Calculated properties

Q: What does one-shot HSE06 on r²SCAN+rVV10 orbitals and geometries give for a Pca2_1 Hf0.5Zr0.5O2 (011) slab in vacuum (8 cation layers) (polar axis c, Hf and Zr in alternate planes, with 1 H2O taken up on each face per 37 Å² cell) (remark: not checked against measurements; includes the effect of the field from its faces' net charge; it may have no barrier to the lower form; only metastable)?
A: The surface excess energy per unit area relative to the parent crystal and gaseous H2O at 0 K, averaged over both sides is 0.865 J/m^2 and the E_rel w.r.t. monoclinic P21/c bulk and H2O(g) at 0 K is 319.1 meV per cation.

Task: estimate the r²SCAN+rVV10 result for a Pca2_1 HfO2 (101) slab in vacuum (8 cation layers) (polar axis c, with 1 × (O added as a peroxide) on each face per 36 Å² cell) (remark: not checked against measurements; includes the effect of the field from its faces' net charge; it may have no barrier to the lower form; only metastable).
Answer: surface excess energy per unit area relative to the parent crystal and gaseous O2 at 0 K, averaged over both sides 2.330 J/m^2, E_rel w.r.t. monoclinic P21/c bulk and O2(g) at 0 K 706.4 meV per cation, surface peroxide formation energy E_f per extra O atom (bare slab reference, O2 reservoir, negative if favorable) -0.090 eV and energy relative to the most stable structure found for this film 48 meV per cation